Relaxed structures from a DFT study of interstitial H in amorphous Sn-Zn oxide (Sn:Zn = 1:2)

They can include metastable forms and reference structures, such as a clean host or a free molecule. Learned potentials proposed many of the starting structures, and made any amorphous part.

A periodic cell (HO88Sn22Zn44, charge +1), relaxed in r2SCAN:
155
Lattice="12.3566 0 0 0 12.3566 0 0 0 12.3566" pbc="T T T"
O 8.343 0.796 0.049
Zn 10.666 5.793 0.205
Zn 6.387 1.031 0.478
O 0.84 1.523 0.489
Zn 2.834 1.713 0.475
O 2.185 7.648 0.465
O 4.507 9.071 0.539
O 4.849 2.276 0.64
Zn 6.417 9.577 0.584
O 5.79 11.573 0.7
O 7.221 4.356 0.78
O 4.283 5.525 0.901
Zn 11.25 9.178 0.904
Zn 11.669 2.669 1.02
Sn 7.677 6.402 0.968
O 2.719 11.94 1.083
O 11.634 7.215 1.181
O 8.099 8.507 1.15
Sn 0.497 11.981 1.199
O 0.902 4.422 1.334
O 9.686 2.738 1.511
Zn 1.101 6.357 1.544
O 9.448 5.844 1.942
O 0.399 10.053 1.857
O 11.026 0.218 2.017
Sn 9.054 0.86 2.018
Zn 2.089 9.009 1.98
O 7.136 1.571 2.323
O 2.822 2.003 2.587
Zn 7.194 3.529 2.567
O 6.624 6.374 2.644
Zn 6.369 11.697 2.649
Zn 4.79 2.258 2.73
O 10.39 9.107 2.709
O 8.373 11.434 2.733
Zn 4.819 5.599 2.801
Zn 10.066 4.082 2.907
O 6.376 9.706 2.883
Sn 1.567 3.501 3.027
Sn 8.367 9.351 3.011
O 12.08 2.592 3.081
Sn 10.727 7.083 3.097
O 1.231 7.613 3.123
Sn 2.966 12.064 3.141
O 2.753 5.107 3.178
O 0.986 12.303 3.202
O 4.846 0.35 3.293
O 3.093 10.031 3.404
O 5.475 3.842 3.601
O 11.447 5.29 3.567
Zn 4.821 9.026 3.661
Zn 11.996 9.86 3.893
Sn 11.669 0.817 4.042
O 8.439 3.963 4.05
O 4.352 7.183 4.025
O 9.579 1.278 4.089
Zn 7.712 5.838 4.139
O 8.829 7.448 4.083
Sn 2.448 6.682 4.369
O 11.004 11.379 4.787
O 11.288 7.965 4.963
O 8.53 9.878 4.989
Zn 9.008 11.772 4.968
O 1.462 3.306 5.056
Zn 11.997 4.599 5.246
Zn 4.96 0.52 5.285
O 3.009 12.069 5.265
O 4.106 2.242 5.642
Sn 8.728 2.562 5.588
O 1.107 5.918 5.614
O 6.53 11.78 5.579
O 6.755 2.147 5.741
Sn 5.445 3.821 5.682
O 6.565 5.566 5.7
O 4.761 9.428 5.704
O 0.781 9.899 5.655
Zn 2.142 1.5 5.846
O 10.557 3.389 5.805
O 0.209 0.97 5.886
O 3.847 5.159 5.922
Sn 9.476 8.266 5.924
Sn 2.797 10.081 5.895
O 2.58 8.008 6.024
Zn 4.533 7.379 6.144
Zn 6.577 9.925 6.215
Zn 0.503 7.836 6.263
O 8.884 0.621 6.633
Zn 11.741 10.977 6.607
Sn 2.146 4.426 6.678
O 9.23 6.415 6.824
O 7.599 8.399 6.906
Zn 11.864 2.337 7.012
Sn 6.909 0.361 7.313
O 8.367 3.693 7.308
O 0.151 4.234 7.298
Zn 10.052 4.671 7.335
Sn 7.198 6.485 7.349
O 10.35 9.527 7.275
Zn 4.321 2.235 7.736
O 2.431 2.629 7.668
O 4.942 0.456 7.843
O 5.604 3.66 7.816
O 5.295 7.04 7.887
O 2.747 10.579 7.886
O 12.284 7.146 7.965
O 7.075 10.829 8.185
O 10.622 2.211 8.406
O 2.309 5.376 8.464
Zn 8.736 9.837 8.53
H 0.844 11.176 8.49
O 12.255 11.423 8.511
Zn 9.513 0.721 8.653
Zn 11.131 8.366 8.801
O 7.529 1.325 8.953
Sn 7.316 3.346 9.003
Sn 0.32 5.466 8.989
Zn 3.796 6.433 8.975
Zn 3.526 12.129 9.006
O 7.573 5.573 9.097
O 10.655 5.025 9.205
Zn 3.254 9.484 9.309
Zn 2.283 2.777 9.626
O 9.314 8.242 9.552
O 9.616 11.392 9.609
Zn 9.321 6.281 9.827
Zn 6.172 10.612 9.887
O 0.511 3.553 9.961
O 2.493 0.915 10.104
Sn 10.856 3.035 10.206
O 12.263 9.09 10.211
O 3.13 7.928 10.26
O 4.341 10.825 10.324
O 8.839 3.288 10.419
Sn 11.429 10.91 10.417
Zn 6.353 5.835 10.52
O 6.156 3.721 10.645
O 4.374 5.717 10.7
O 11.223 1.124 10.846
Zn 0.763 0.917 10.853
O 0.573 6.12 10.876
Zn 1.199 7.935 11.068
O 7.418 10.048 11.204
O 2.829 3.36 11.497
Zn 8.869 8.658 11.473
Zn 8.67 11.541 11.453
O 0.562 11.398 11.627
Zn 1.059 4.394 11.749
O 9.043 6.586 11.732
O 6.275 7.1 11.948
Sn 4.672 4.03 11.953
O 11.136 4.007 11.99
O 10.224 10.175 11.956
Sn 4.122 7.274 12.104
Zn 8.508 3.164 12.282
Zn 4.072 10.959 12.32

A periodic cell (HO88Sn22Zn44, charge +1), relaxed in HSE06:
155
Lattice="12.3566 0 0 0 12.3566 0 0 0 12.3566" pbc="T T T"
O 8.33 0.77 0.071
Zn 10.63 5.838 0.263
Zn 6.376 1.024 0.497
O 0.89 1.484 0.535
Zn 2.836 1.73 0.497
O 2.218 7.654 0.458
O 4.527 9.051 0.525
O 4.843 2.288 0.641
Zn 6.421 9.577 0.596
Zn 11.497 2.429 0.705
O 5.783 11.567 0.71
O 7.249 4.361 0.786
O 4.299 5.504 0.88
Sn 7.666 6.393 0.991
Zn 11.234 9.168 0.95
O 2.698 11.877 1.099
O 11.625 7.227 1.233
O 8.071 8.497 1.186
Sn 0.502 11.97 1.216
O 0.986 4.469 1.314
O 9.666 2.716 1.483
Zn 1.101 6.381 1.539
O 0.391 10.058 1.858
O 11.025 0.237 2.004
Sn 9.041 0.854 2.03
O 9.43 5.859 1.971
Zn 2.089 9.015 1.987
O 7.136 1.558 2.333
O 2.811 1.996 2.594
Zn 7.227 3.52 2.569
Zn 4.771 2.261 2.748
O 6.627 6.336 2.658
O 10.366 9.103 2.735
O 8.375 11.428 2.724
Zn 6.362 11.697 2.654
Zn 4.823 5.56 2.795
Zn 10.159 4.015 2.89
O 6.376 9.714 2.919
Sn 1.534 3.489 2.976
Sn 8.354 9.358 3.025
O 12.044 2.616 3.093
Sn 10.691 7.078 3.121
O 1.277 7.605 3.116
Sn 2.954 12.056 3.142
O 2.783 5.051 3.204
O 0.981 12.308 3.207
O 4.823 0.341 3.293
O 3.09 10.038 3.419
O 5.511 3.819 3.613
O 11.442 5.311 3.58
Zn 4.814 9.022 3.675
Zn 11.973 9.871 3.907
Sn 11.675 0.845 4.036
O 8.493 3.943 4.042
O 4.362 7.169 4.021
O 9.583 1.279 4.095
Zn 7.739 5.811 4.14
O 8.808 7.463 4.101
Sn 2.472 6.649 4.338
O 11.021 11.407 4.788
O 1.476 3.307 5.022
O 11.264 7.974 4.961
O 8.538 9.896 4.988
Zn 9.04 11.782 4.987
Zn 12.036 4.546 5.213
Zn 4.934 0.501 5.286
O 2.995 12.063 5.26
O 4.136 2.241 5.643
Sn 8.745 2.569 5.594
O 1.137 5.903 5.579
O 6.509 11.799 5.617
Sn 5.466 3.817 5.681
O 6.617 5.528 5.724
O 4.747 9.437 5.709
O 0.784 9.902 5.651
Zn 2.132 1.512 5.832
O 6.785 2.163 5.775
O 10.562 3.39 5.839
O 0.197 0.993 5.879
O 3.879 5.139 5.917
Sn 9.459 8.291 5.918
Sn 2.789 10.075 5.881
O 2.575 8.01 5.972
Zn 4.508 7.384 6.131
Zn 0.517 7.812 6.21
Zn 6.552 9.949 6.242
O 8.883 0.633 6.648
Sn 2.167 4.424 6.64
Zn 11.761 10.976 6.61
O 9.208 6.458 6.825
O 7.59 8.424 6.904
Zn 11.862 2.349 7.043
Sn 6.907 0.396 7.319
O 8.43 3.651 7.347
O 0.181 4.236 7.278
Zn 10.046 4.735 7.291
Sn 7.182 6.52 7.341
O 10.338 9.533 7.271
O 2.453 2.65 7.643
Zn 4.334 2.25 7.721
O 5.628 3.665 7.81
O 4.959 0.481 7.896
O 5.291 7.056 7.86
O 12.279 7.114 7.901
O 2.77 10.555 7.862
O 7.103 10.873 8.207
O 2.327 5.413 8.393
O 10.761 2.096 8.535
Zn 8.744 9.857 8.536
H 0.832 11.219 8.537
O 12.231 11.374 8.549
Zn 9.488 0.74 8.666
Zn 11.118 8.298 8.741
Sn 0.363 5.475 8.945
O 7.535 1.351 8.955
Sn 7.31 3.367 8.993
Zn 3.814 6.423 8.976
Zn 3.485 12.135 8.988
O 7.553 5.599 9.075
O 10.668 5.074 9.163
Zn 3.318 9.492 9.296
O 9.329 8.252 9.544
Zn 2.221 2.736 9.596
O 9.674 11.421 9.67
Zn 9.294 6.28 9.837
O 0.506 3.6 9.933
Zn 6.179 10.667 9.902
O 2.297 0.859 9.985
Sn 10.834 3.189 10.191
O 12.301 8.982 10.169
O 3.198 7.939 10.259
O 4.34 10.863 10.321
O 8.82 3.372 10.398
Sn 11.421 10.712 10.4
Zn 6.366 5.803 10.547
O 6.146 3.716 10.647
O 4.378 5.71 10.7
O 0.645 6.115 10.812
Zn 0.63 0.94 10.87
Zn 1.282 7.893 11.043
O 11.174 1.493 11.204
O 7.417 10.056 11.207
O 2.831 3.31 11.456
Zn 8.822 8.63 11.47
Zn 8.702 11.521 11.485
O 0.398 11.447 11.625
Zn 1.016 4.395 11.745
O 9.012 6.599 11.741
Sn 4.637 4.015 11.925
O 10.218 10.076 11.944
O 11.148 4.131 11.983
O 6.278 7.078 11.963
Sn 4.145 7.258 12.107
Zn 8.489 3.157 12.261
Zn 4.078 10.936 12.328

A periodic cell (HO88Sn22Zn44, charge +1), relaxed in r2SCAN:
155
Lattice="12.3566 0 0 0 12.3566 0 0 0 12.3566" pbc="T T T"
O 8.381 0.759 0.063
Zn 10.614 5.851 0.294
Zn 6.372 1.115 0.424
Zn 2.855 1.794 0.457
O 2.185 7.622 0.502
O 0.912 1.695 0.65
O 4.408 9.117 0.668
Zn 6.384 9.512 0.653
O 5.851 11.618 0.654
O 4.818 2.327 0.778
O 7.074 4.437 0.775
Zn 11.551 2.578 0.878
O 4.301 5.538 0.92
Zn 11.304 9.234 0.986
Sn 0.556 12.113 1.003
O 2.779 12.057 1.032
Sn 7.684 6.449 1.108
O 11.594 7.255 1.229
O 8.267 8.487 1.253
O 0.603 10.133 1.272
O 0.93 4.485 1.382
O 9.601 2.815 1.509
Zn 1.067 6.395 1.552
O 11.03 0.281 1.968
Sn 9.053 0.9 2.043
O 9.452 5.84 2.017
Zn 2.097 9.097 1.951
O 7.139 1.598 2.3
Zn 7.21 3.538 2.615
Zn 6.377 11.719 2.599
O 2.811 1.97 2.767
Zn 4.782 2.254 2.813
Zn 4.8 5.579 2.844
O 6.628 6.376 2.761
O 10.539 9.189 2.842
O 6.424 9.694 2.819
O 8.393 11.462 2.761
Sn 1.53 3.491 3.031
Zn 10.165 4.049 2.953
O 1.175 7.697 3.121
Sn 8.441 9.408 3.058
Sn 2.94 12.127 3.13
O 0.938 12.194 3.134
O 12.012 2.638 3.151
O 2.752 5.088 3.246
Sn 10.775 7.114 3.165
O 4.863 0.321 3.328
O 3.09 10.076 3.427
O 5.509 3.845 3.648
O 11.476 5.325 3.644
Zn 4.838 9.039 3.602
Sn 11.694 0.8 3.997
O 4.315 7.202 3.99
O 9.592 1.304 4.108
O 8.5 3.972 4.085
O 8.896 7.47 4.133
Zn 7.787 5.841 4.207
Sn 2.403 6.726 4.33
Zn 11.848 9.806 4.306
O 11.018 11.461 4.922
O 8.588 9.897 5.027
Zn 9.022 11.813 5.025
O 1.454 3.325 5.089
O 11.323 7.96 5.094
Zn 4.99 0.497 5.327
Zn 12.044 4.596 5.305
O 3.013 12.101 5.276
Sn 8.773 2.593 5.641
O 4.822 9.41 5.635
O 6.635 11.798 5.591
O 4.146 2.255 5.676
Sn 5.478 3.817 5.729
O 1.149 5.941 5.656
O 6.812 2.169 5.795
O 6.625 5.54 5.752
O 0.822 9.985 5.818
O 0.242 0.968 5.934
Zn 2.188 1.543 5.853
O 10.596 3.399 5.925
Sn 2.867 10.095 5.852
O 3.915 5.176 5.976
O 2.593 8.04 5.982
Sn 9.48 8.278 6.008
Zn 4.529 7.361 6.127
Zn 6.588 9.943 6.236
Zn 0.583 7.864 6.377
O 8.977 0.667 6.683
Sn 2.2 4.439 6.693
Zn 12.057 11.388 6.72
O 9.226 6.424 6.906
O 7.583 8.392 6.913
Zn 11.911 2.361 7.103
Sn 7.006 0.385 7.328
O 8.425 3.667 7.44
O 0.207 4.253 7.356
Zn 10.066 4.715 7.377
Sn 7.189 6.488 7.398
O 10.329 9.489 7.381
O 5.04 0.499 7.723
O 2.435 2.641 7.699
Zn 4.316 2.251 7.804
O 5.616 3.674 7.88
O 5.297 7.078 7.904
O 3.032 10.468 7.851
O 0.006 7.133 8.04
O 7.101 10.83 8.21
O 2.395 5.359 8.5
Zn 8.762 9.844 8.575
Zn 9.57 0.704 8.693
O 10.885 2.041 8.661
O 12.15 11.603 8.655
Zn 11.139 8.317 8.808
Zn 3.823 11.99 8.911
O 7.621 1.315 8.983
Sn 0.421 5.456 9.047
Sn 7.275 3.327 9.105
Zn 3.918 6.317 9.053
O 10.715 5.062 9.228
O 7.529 5.618 9.193
Zn 3.384 9.352 9.288
Zn 1.111 0.148 9.626
O 9.33 8.221 9.633
Zn 2.308 2.754 9.718
O 9.546 11.407 9.735
O 2.755 0.879 9.909
Zn 9.353 6.259 9.864
Zn 6.252 10.555 9.924
O 0.545 3.545 10.042
Sn 10.863 3.194 10.283
O 3.217 7.846 10.33
O 12.28 9.023 10.255
O 4.416 10.732 10.346
Sn 11.363 10.771 10.408
O 8.838 3.448 10.459
Zn 6.564 6.366 10.597
O 4.727 5.724 10.732
O 6.127 3.117 10.758
O 0.694 6.104 10.912
Zn 1.24 7.929 11.121
O 7.404 9.934 11.291
O 0.398 11.796 11.349
O 10.814 1.51 11.463
O 2.954 3.423 11.484
Zn 8.913 8.62 11.559
Zn 8.602 11.439 11.569
H 9.879 1.297 11.671
Zn 1.132 4.371 11.824
O 8.925 6.54 11.768
Sn 4.855 4.039 11.985
O 11.168 4.164 12.04
O 10.215 10.141 12.011
Sn 4.115 7.29 12.198
O 6.269 7.348 12.165
Zn 8.435 3.317 12.304
Zn 4.114 11 12.337

A periodic cell (HO88Sn22Zn44, charge +1), relaxed in HSE06:
155
Lattice="12.3566 0 0 0 12.3566 0 0 0 12.3566" pbc="T T T"
O 8.443 0.69 0.11
Zn 10.662 5.951 0.291
Zn 6.449 1.114 0.433
Zn 2.861 1.778 0.487
O 2.208 7.565 0.522
O 4.428 9.102 0.637
O 0.9 1.685 0.655
O 4.865 2.332 0.738
Zn 6.395 9.518 0.663
O 5.868 11.622 0.663
Zn 11.577 2.646 0.839
O 7.2 4.469 0.765
O 4.332 5.506 0.903
Zn 11.308 9.252 1.027
Sn 0.544 12.123 1.03
O 2.78 12.058 1.036
Sn 7.699 6.473 1.118
O 0.81 4.42 1.334
O 11.636 7.274 1.279
O 8.242 8.506 1.276
O 0.608 10.153 1.294
O 9.669 2.787 1.584
Zn 1.099 6.346 1.625
O 11.046 0.245 2.011
O 9.466 5.881 2.027
Zn 2.07 9.074 1.966
Sn 9.081 0.892 2.06
O 7.17 1.591 2.308
Zn 7.237 3.537 2.578
Zn 6.393 11.73 2.606
O 2.822 2.005 2.709
Zn 4.797 2.254 2.776
Zn 4.816 5.584 2.825
O 6.638 6.379 2.756
O 6.426 9.706 2.849
O 8.41 11.464 2.799
O 10.518 9.178 2.863
Sn 1.512 3.474 3.005
Zn 10.175 4.054 2.996
O 2.625 5.147 3.128
Sn 8.431 9.414 3.077
Sn 2.953 12.104 3.121
O 0.969 12.234 3.137
O 12.034 2.63 3.209
Sn 10.759 7.117 3.182
O 1.186 7.705 3.159
O 4.851 0.33 3.314
O 3.097 10.075 3.41
O 5.508 3.85 3.625
Zn 4.831 9.03 3.604
O 11.478 5.343 3.656
Sn 11.707 0.792 4.007
O 4.296 7.181 3.972
O 9.616 1.3 4.129
O 8.493 3.969 4.092
O 8.886 7.476 4.144
Zn 7.778 5.84 4.211
Sn 2.401 6.713 4.344
Zn 11.827 9.79 4.344
O 11.046 11.467 4.94
O 8.594 9.893 5.036
Zn 9.049 11.805 5.029
O 1.493 3.343 5.07
O 11.301 7.953 5.104
Zn 4.983 0.498 5.315
Zn 12.071 4.562 5.288
O 3.018 12.081 5.261
Sn 8.768 2.583 5.633
O 4.804 9.399 5.632
O 6.608 11.792 5.603
O 4.153 2.256 5.662
Sn 5.481 3.812 5.701
O 1.159 5.929 5.665
Zn 2.2 1.553 5.84
O 6.813 2.171 5.772
O 6.607 5.54 5.751
O 0.837 9.98 5.83
O 0.257 0.977 5.933
O 10.584 3.408 5.924
O 3.891 5.157 5.924
Sn 2.868 10.088 5.861
O 2.59 8.037 5.972
Sn 9.453 8.269 6.011
Zn 4.518 7.358 6.118
Zn 6.569 9.943 6.246
Zn 0.579 7.844 6.374
O 8.955 0.665 6.68
Sn 2.203 4.437 6.698
Zn 12.106 11.401 6.734
O 9.187 6.426 6.894
O 7.556 8.38 6.898
Zn 11.887 2.361 7.092
Sn 6.996 0.379 7.318
O 8.422 3.638 7.424
O 0.225 4.23 7.363
Zn 10.029 4.725 7.354
Sn 7.16 6.489 7.39
O 10.312 9.458 7.373
O 5.044 0.51 7.732
O 2.46 2.66 7.698
Zn 4.34 2.266 7.786
O 5.633 3.687 7.825
O 3.04 10.464 7.844
O 5.274 7.063 7.892
O 0.008 7.113 8.043
O 7.109 10.836 8.209
O 2.376 5.356 8.505
Zn 8.771 9.845 8.576
Zn 9.541 0.698 8.704
O 10.9 2.001 8.668
O 12.159 11.56 8.677
Zn 11.147 8.311 8.798
Zn 3.803 12.006 8.899
O 7.598 1.314 8.962
Sn 0.402 5.441 9.039
Sn 7.264 3.322 9.075
Zn 3.889 6.339 9.059
O 10.704 5.057 9.199
O 7.517 5.628 9.17
Zn 3.387 9.379 9.314
O 9.339 8.211 9.616
Zn 1.06 0.15 9.695
Zn 2.261 2.745 9.704
O 9.565 11.391 9.748
O 2.715 0.881 9.887
Zn 9.333 6.253 9.858
Zn 6.259 10.576 9.928
O 0.5 3.558 10.097
Sn 10.821 3.197 10.243
O 3.206 7.862 10.346
O 12.296 9.005 10.255
O 4.421 10.758 10.338
O 8.801 3.426 10.408
Sn 11.364 10.73 10.41
O 6.038 3.189 10.65
Zn 6.543 6.298 10.609
O 4.682 5.741 10.742
O 0.652 6.083 10.912
Zn 1.252 7.895 11.135
O 7.402 9.929 11.286
O 0.333 11.791 11.388
O 10.803 1.563 11.468
O 2.949 3.407 11.482
Zn 8.896 8.611 11.533
Zn 8.642 11.396 11.599
H 9.884 1.318 11.702
Zn 1.239 4.41 11.809
O 8.935 6.571 11.771
Sn 4.834 4.024 11.95
O 10.845 4.185 12.026
O 10.229 10.088 12.003
Sn 4.13 7.279 12.2
O 6.274 7.309 12.166
Zn 8.754 3.601 12.336
Zn 4.136 11.004 12.343

A periodic cell (HO88Sn22Zn44, charge -1), relaxed in r2SCAN:
155
Lattice="12.3566 0 0 0 12.3566 0 0 0 12.3566" pbc="T T T"
O 8.281 0.853 0.008
Zn 10.617 5.792 0.27
Zn 6.288 1.058 0.392
O 2.139 7.573 0.416
O 0.966 1.571 0.511
O 4.735 2.285 0.645
Zn 6.371 9.43 0.649
O 5.773 11.579 0.649
Zn 11.512 2.416 0.683
O 7.027 4.331 0.654
O 4.323 9.058 0.723
O 4.287 5.528 0.872
Zn 11.321 9.191 0.939
Sn 7.668 6.377 0.987
Sn 0.584 11.993 1.109
O 2.754 11.956 1.087
O 11.599 7.206 1.221
O 8.278 8.424 1.248
O 0.945 4.442 1.33
O 9.642 2.738 1.425
O 0.576 10.041 1.514
Zn 1.085 6.355 1.553
O 11.034 0.261 1.931
Zn 2.191 9.032 1.922
Sn 9.024 0.871 1.998
O 9.427 5.777 1.976
O 7.112 1.592 2.257
Zn 6.356 11.666 2.534
Zn 7.166 3.534 2.556
O 8.356 11.418 2.606
Zn 4.724 2.223 2.663
O 6.644 6.244 2.66
Zn 4.79 5.558 2.784
O 10.517 9.163 2.797
O 6.41 9.649 2.797
O 2.792 1.906 2.876
Zn 10.181 3.986 2.871
Sn 1.529 3.444 2.979
Sn 8.437 9.392 3.011
O 12.008 2.602 3.097
Sn 10.729 7.082 3.117
O 1.272 7.642 3.091
O 2.742 5.055 3.185
Sn 2.956 12.12 3.161
O 0.934 12.198 3.179
O 4.894 0.307 3.306
O 5.436 3.795 3.55
O 3.095 10.071 3.454
O 11.455 5.3 3.598
Zn 4.815 9.049 3.604
Sn 11.662 0.796 3.984
O 8.503 3.91 3.994
O 4.346 7.183 3.966
O 9.55 1.231 4.084
Zn 7.82 5.787 4.112
O 8.869 7.451 4.084
Zn 11.862 9.799 4.228
Sn 2.445 6.661 4.338
O 11.025 11.438 4.899
O 11.3 7.955 5.036
O 8.569 9.9 4.978
O 1.424 3.304 5.051
Zn 9.058 11.775 5.13
Zn 5.144 0.601 5.248
Zn 12.012 4.575 5.257
O 3.032 12.096 5.276
O 6.75 2.179 5.637
Sn 8.708 2.558 5.609
Sn 5.44 3.807 5.636
O 6.597 5.501 5.604
O 1.128 5.922 5.624
O 4.799 9.418 5.642
O 4.137 2.214 5.69
Zn 2.195 1.511 5.801
O 10.546 3.362 5.846
O 3.838 5.128 5.846
O 0.803 9.983 5.806
O 6.573 11.784 5.777
O 0.236 0.964 5.898
Sn 2.854 10.115 5.883
O 2.584 8.039 5.96
Sn 9.435 8.243 5.964
Zn 4.551 7.399 6.058
Zn 0.563 7.857 6.309
Zn 6.551 9.898 6.317
O 8.908 0.637 6.698
Sn 2.169 4.401 6.651
Zn 12.09 11.386 6.731
O 9.225 6.367 6.815
O 7.512 8.27 6.781
Zn 11.899 2.339 7.052
O 8.293 3.771 7.333
O 0.176 4.234 7.294
Zn 10.043 4.642 7.346
Sn 7.183 6.344 7.299
O 10.248 9.436 7.355
Sn 6.957 0.253 7.568
O 2.448 2.608 7.674
O 5.25 6.877 7.738
Zn 4.36 2.218 7.763
O 5.587 3.7 7.786
O 2.959 10.561 7.873
O 12.332 7.118 7.967
O 4.999 0.484 8.059
O 7.052 10.692 8.281
Zn 9.911 0.532 8.545
O 10.638 2.278 8.453
O 2.369 5.31 8.468
Zn 8.745 9.791 8.634
O 11.835 11.848 8.58
Zn 11.098 8.273 8.779
O 7.666 1.374 9.003
Sn 0.373 5.45 8.984
Zn 3.891 6.306 9
Sn 7.238 3.36 9.06
O 10.671 5.091 9.179
O 7.428 5.67 9.186
Zn 3.569 12.114 9.176
Zn 3.271 9.41 9.288
Zn 2.392 2.907 9.613
O 9.325 8.18 9.637
H 6.065 8.418 9.56
O 9.504 11.37 9.723
Zn 9.231 6.193 9.88
O 0.531 3.545 9.956
Zn 6.118 10.077 9.962
O 0.011 9.085 10.056
Sn 10.791 3.209 10.206
O 2.546 1.019 10.292
Zn 6.387 6.966 10.266
O 3.159 7.843 10.257
Sn 11.419 10.815 10.312
O 8.788 3.541 10.439
O 4.313 10.726 10.397
O 6.021 3.056 10.633
Zn 0.642 1.032 10.728
O 4.771 5.811 10.679
O 0.612 6.118 10.844
Zn 1.211 7.928 11.031
O 11.161 1.479 11.146
O 2.975 3.58 11.372
O 7.439 9.997 11.381
Zn 8.558 11.573 11.439
O 0.461 11.573 11.482
Zn 8.943 8.668 11.57
Zn 1.089 4.4 11.762
O 8.983 6.561 11.768
Sn 4.92 4.092 11.911
O 10.312 10.103 11.936
O 11.198 4.124 11.986
Sn 4.085 7.263 12.146
Zn 8.337 3.016 12.219
O 6.248 7.377 12.19
Zn 2.906 1.681 12.335
Zn 4.058 10.93 12.352

A periodic cell (HO88Sn22Zn44, charge -1), relaxed in HSE06:
155
Lattice="12.3566 0 0 0 12.3566 0 0 0 12.3566" pbc="T T T"
O 8.298 0.845 0.025
Zn 4.067 10.922 0.008
Zn 10.613 5.794 0.285
Zn 6.3 1.059 0.402
O 2.156 7.569 0.423
O 0.963 1.566 0.503
O 4.74 2.296 0.628
O 5.776 11.586 0.642
Zn 11.5 2.407 0.652
O 7.047 4.325 0.657
O 4.363 9.042 0.68
Zn 6.385 9.399 0.657
O 4.299 5.522 0.859
Sn 7.669 6.361 0.993
Zn 11.31 9.2 0.962
Sn 0.594 12.005 1.108
O 2.751 11.954 1.093
O 11.591 7.207 1.245
O 0.951 4.435 1.332
O 8.262 8.413 1.271
O 9.652 2.731 1.435
O 0.573 10.059 1.479
Zn 1.081 6.355 1.561
O 11.04 0.276 1.936
Zn 2.152 9.033 1.939
Sn 9.031 0.873 2.007
O 9.422 5.782 1.984
O 7.126 1.584 2.26
Zn 6.359 11.661 2.516
Zn 4.704 2.227 2.646
Zn 7.165 3.527 2.563
O 8.367 11.414 2.585
O 6.651 6.218 2.659
Zn 4.792 5.553 2.78
O 10.505 9.152 2.811
O 6.416 9.653 2.818
O 2.781 1.908 2.876
Zn 10.179 3.982 2.888
Sn 1.532 3.444 2.976
Sn 8.435 9.4 3.014
O 12.023 2.609 3.129
Sn 10.706 7.08 3.121
O 1.278 7.634 3.098
O 2.729 5.058 3.181
Sn 2.955 12.114 3.16
O 0.939 12.212 3.163
O 4.886 0.305 3.295
O 3.098 10.075 3.425
O 5.43 3.788 3.549
O 11.44 5.317 3.607
Zn 4.808 9.056 3.615
Sn 11.671 0.799 3.975
O 8.504 3.903 4.003
O 4.339 7.181 3.967
O 9.562 1.232 4.091
Zn 7.817 5.782 4.123
O 8.863 7.452 4.087
Sn 2.448 6.658 4.33
Zn 11.815 9.79 4.285
O 11.042 11.462 4.908
O 1.444 3.317 5.045
O 11.278 7.95 5.043
O 8.597 9.902 4.965
Zn 5.218 0.642 5.206
Zn 12.029 4.567 5.244
Zn 9.08 11.776 5.157
O 3.008 12.08 5.256
O 6.759 2.194 5.6
Sn 8.712 2.553 5.613
Sn 5.446 3.807 5.629
O 6.603 5.486 5.621
O 1.148 5.921 5.617
O 4.773 9.432 5.648
O 4.158 2.207 5.681
Zn 2.213 1.519 5.78
O 10.536 3.377 5.848
O 3.845 5.111 5.843
O 0.805 9.99 5.826
O 6.575 11.788 5.818
O 0.242 0.982 5.887
O 2.573 8.051 5.934
Sn 2.842 10.123 5.892
Sn 9.41 8.238 5.96
Zn 4.527 7.411 6.057
Zn 0.561 7.839 6.306
Zn 6.513 9.906 6.351
Sn 2.178 4.404 6.645
O 8.895 0.642 6.711
O 7.484 8.271 6.747
Zn 12.143 11.432 6.738
O 9.188 6.376 6.814
Zn 11.895 2.362 7.038
O 8.305 3.73 7.337
O 0.192 4.241 7.282
Zn 10.018 4.656 7.339
Sn 7.157 6.366 7.296
O 10.216 9.404 7.355
Sn 6.961 0.238 7.603
Zn 4.379 2.213 7.737
O 2.474 2.626 7.662
O 5.235 6.885 7.733
O 5.612 3.687 7.766
O 2.955 10.56 7.869
O 12.332 7.11 7.968
O 5.018 0.493 8.092
O 7.055 10.686 8.303
O 2.36 5.32 8.45
O 10.663 2.268 8.461
Zn 9.923 0.532 8.562
O 11.839 11.83 8.598
Zn 8.752 9.786 8.653
Zn 11.093 8.264 8.774
O 7.658 1.377 9.011
Sn 7.243 3.356 9.049
Sn 0.373 5.445 8.969
Zn 3.876 6.313 9.005
O 10.674 5.092 9.167
O 7.422 5.673 9.16
Zn 3.573 12.12 9.18
Zn 3.284 9.422 9.299
Zn 2.376 2.909 9.601
O 9.322 8.164 9.644
H 6.032 8.409 9.561
O 9.519 11.363 9.737
O 0.524 3.554 9.944
Zn 9.219 6.178 9.886
Zn 6.118 10.077 9.989
O 12.354 9.078 10.064
Sn 10.792 3.224 10.192
O 2.529 1.028 10.28
Zn 6.385 6.948 10.271
O 3.16 7.848 10.264
Sn 11.418 10.797 10.318
O 8.792 3.543 10.423
O 4.309 10.735 10.399
O 6.023 3.101 10.616
Zn 0.623 1.023 10.714
O 4.754 5.817 10.684
O 0.619 6.11 10.821
Zn 1.222 7.912 11.024
O 11.153 1.507 11.136
O 2.98 3.584 11.361
O 7.444 9.988 11.393
O 0.423 11.586 11.49
Zn 8.585 11.552 11.47
Zn 8.939 8.652 11.573
Zn 1.087 4.403 11.756
O 8.98 6.552 11.779
Sn 4.913 4.095 11.899
O 10.308 10.089 11.934
O 11.191 4.132 11.971
Sn 4.089 7.256 12.142
Zn 8.362 3.026 12.218
O 6.26 7.336 12.192
Zn 2.901 1.694 12.309
